DFT results

DFT (PBEsol) gives the band of the bend of OH bonded to Hf and Si (one mode per cell) at the reacting site after the step O-SiMe3* + HfCl4 → O-HfCl3* + SiMe3Cl (earlier: SiMe3(NMe2) binds at O-H and loses NMe2 as HNMe2) on alpha-cristobalite SiO₂ (101) surface carrying 4.9 × 10¹⁴ single silanols/cm² (1.6 nm² surface cell) (remark: not checked against measurements; the product may have lower forms) an I_IR per cell (E ⊥ surface) of 110 km/mol. r2SCAN on HSE06 geometries predicts that Sc on Hf's site next to Si on Hf's site in HfO2 in Pca21 (charge -2, spin 1/2, about C1 symmetry, nucleus: O with 1 Si at 1.69 Å, 1 Sc at 2.13 Å and 1 Hf at 2.17 Å, 1.69 Å from the atom with the most spin) (remark: the electron may be partly the host's own) has a spin-up minus spin-down electron count in the atom's Voronoi cell of 0.050 electrons. optB88-vdW//rev-vdW-DF2 predicts that the reaction Al(CH3CH(CH2)CH3)2* → Al(CH3CH(CH2)CH3)* + CH3CH(CH2)CH3* on Al-terminated D023-ZrAl3(110) (remark: this method puts whole depositions too far uphill) has a ΔE_r (each adsorbed species calculated separately) of -0.08 eV. DD-RSH-CAM predicts that interstitial Au in alpha-arsenic(III) selenide (remark: a lower state may be missing; this method missed its lab check) has a lowest stable charge state q of -1 e. r2SCAN meta-GGA predicts that a pair made of vanadium on the Si site and a C-on-Si antisite in 4H-silicon carbide in P6₃mc, no. 186 (4H polytype, charge 0, C1 symmetry, local vibrational mode: the highest of 6, mostly of atoms other than the defect's C, in a phonon gap) (remark: its lab check passed, but had no case like this) has a wave number within the harmonic approximation of 710 cm-1, a harmonic vibrational frequency (96-site supercell, single k-point) of 706 cm-1, a harmonic wavenumber ν̃ with the defect's carbon-12 atom replaced by carbon-13 of 709 cm-1 and a harmonic LVM frequency ω with ¹³C instead of ¹²C at one neighbour 1.67 Å from the defect C atom of 704 cm-1. harmonic transition-state theory on rev-vdW-DF2 predicts that TiF₄* + H* → TiF₃* + HF* on Si-terminated C54-TiSi₂(111) at a precoverage of 17.6 H/nm² (supercell area of 1.36 nm²) (remark: this method missed its lab check on clean surfaces' barriers; the surface itself rearranges; the layer has a lower arrangement that the search missed; the barrier may be too high, as the path starts above the reactants' lowest state; the layer rearranges into a higher form than its reference, and a lower one may exist; the search may have missed a lower arrangement of the layer; may include a further rebuilding of the surface; a lower path, on which other bonds change too, may exist; the barrier may be too low, as DFT didn't follow the whole path; may be too fast, as any rise to the separated fragments isn't counted) has a log10 of the forward rate constant in site⁻¹ s⁻¹ at 200 °C and unit coverages of -18.3, a log10 of the forward rate constant in site⁻¹ s⁻¹ at 300 °C and unit coverages of -13.1 and a log10 of the forward rate constant in site⁻¹ s⁻¹ at 400 °C and unit coverages of -9.4. LC-ωPBE-D3(BJ)/SMD//B3LYP-D4 gives the aqueous cleavage of the Si-O bond of Si(NH2)(OH)2-OSiH3 (a cluster model of silicon oxynitride) by HF with HCl (3 further explicit waters, etchant at 1 mol/L, its parts already together, an alternative to the lowest path found, associative path) (remark: this method missed its lab check; rough, as a constrained structure stands in for a saddle) a Gibbs energy of activation at 25 °C taken as the largest increase from the reactants or any preceding minimum of 44.5 kJ/mol. r2SCAN+rVV10 predicts that the reaction Si-O + CH3OH → Si-OCH3 + H-O of one molecule with one Si-O bond in amorphous Zn2SiO4 (at one 1.62 Å bond picked as typical, with the attacked Si bonded to 4 O, and the leaving O to 1 Si and 2 Zn at angles of 120° and 141° to the bond) (remark: a learned potential made the glass; other bonds change too) has a ZPE correction to the energy of the reactant complex (relative to the isolated molecule and pristine glass) of 0.13 eV and a ΔZPE of reaction (vs. free molecule + bare glass) of 0.15 eV. HSE06 on r2SCAN+rVV10 geometries gives polar orthorhombic HfO₂ (space group 29) with cation-site Sc at 6.25% and compensating O vacancies on 1.56% of the O sublattice ((111) film under +3% biaxial strain, one quasirandom Hf₃₀Sc₂O₆₃ supercell, lowest of the unconstrained polarization-reversal paths found, 32 f.u. reversed) (remark: not checked against measurements; the saddle is unconfirmed) a transition-state energy for polarization switching, relative to the initial polar state of 25.5 meV per formula unit. DFT (PBEsol) predicts that a single Cl atom adsorbed on Os(0001) (remark: not checked against measurements) has an energy change on adsorbing an isolated atom on the surface (negative if bound) of -3.955 eV. HSE06 hybrid DFT predicts that a Si vacancy near the interface of SiO2 on Si0.75Ge0.25(110) strained to Si (0.8 Å into the Si0.75Ge0.25 from interface 2, at a site bonded to 1 O + 3 Si) (remark: one site in one model; one charge is only metastable; includes a wider rearrangement of the stack; its rebonding leaves an atom further out short of a bond; not converged with the cell's size; this method missed its lab check; includes rebonding) has a ΔQ (+2/0) of 20.1 amu^½ Å. HSE06 ΔSCF gives a Si atom (bonded to 4 N at 1.71 to 1.87 Å; 1.9 Å from the defect's centre; 1.2 Å into the amorphous Si3N4 from the interface at the N face (000-1) of Al0.25Ga0.75N) at an N dangling bond (backed by two Ga and one Al) (charge -1; 0.7 Å into the Al0.25Ga0.75N from the interface at the N face (000-1) of Al0.25Ga0.75N) in a stack of Si3N4 on the polar faces of Al0.25Ga0.75N (remark: atoms' shifts narrowly missed their lab check; one small model of the interface; the defect has rebonded away from its first site; the frozen core made Si's shifts 12% too large in test molecules) a Si 2p core-level shift (CLS) referenced to the same atom in the defect-free cell of -0.45 eV. r2SCAN on HSE06 geometries gives a pair made of Si on the Al site and Hf on the Al site in α-aluminium oxide (charge +1, spin 1/2, about C3 symmetry, nucleus: Al with 6 O at 1.83 to 2.05 Å, 3.37 Å from the atom with the most spin, mean of 3 alike) (remark: this charge is never the stable one) a ²⁷Al quadrupolar coupling constant of 3.71 MHz and a spin-up minus spin-down electron count in the atom's Voronoi cell of 0.002 electrons. ωB97M-V/SMD//B3LYP-D4 gives the aqueous cleavage of the Si-N bond of SiF3-N(SiH3)2 (a cluster model of silicon nitride) by F⁻ (2 further explicit waters, etchant at 1 mol/L, associative path) (remark: this method missed its lab check; the change with temperature is unreliable; ωB97M-V's Si-N barriers are far below those from measured etch rates) a Gibbs energy of activation at 80 °C taken as the largest increase from the reactants or any preceding minimum of 62.0 kJ/mol and a log10 of the Eyring rate constant per bond (s⁻¹) at 80 °C and 1 M etchant of 3.7. r2SCAN meta-GGA gives decohesion at a (111) layer of molybdenum atoms substituting for rhodium in cubic metallic rhodium (Rh) in Fm3̄m, no. 225 (Mo coverage 4.0 atoms nm⁻² or 1 per 4 primitive 1×1 cells, no net cell charge, cleavage through a 2.19 Å interlayer gap, Mo on the relaxed free surface after separation) (remark: r2SCAN probably overstates the clean faces' magnetism) a work function φ (of the face with Mo) of 5.11 eV. r2SCAN+rVV10 predicts that a (001)-oriented polar orthorhombic Hf₀.₅Zr₀.₅O₂ film (space group Pca2_1) between two short-circuited RuAl(110) electrodes (10 cation planes thick, ordered alloy, CsCl-type RuAl strained to fit the film, abrupt single-domain model, polarization counted from cubic fluorite, at the interface that the polarization points away from) (remark: not checked against measurements) has a 2D density of Zr(film)···Ru(electrode) close contacts of 6.3 per nm², a length of the shortest contact between zirconium in the film and ruthenium in the electrode of 2.72 angstrom, a mean separation of film Zr and electrode Ru atoms in contact across the interface of 3.26 angstrom, a 2D density of Hf(film)···Ru(electrode) close contacts of 6.3 per nm², a length of the shortest contact between hafnium in the film and ruthenium in the electrode of 2.75 angstrom and a mean separation of film Hf and electrode Ru atoms in contact across the interface of 3.32 angstrom.